HSE06 run on Lu4O5S (P-3m1) finished: calculated band gap = 4.34 eV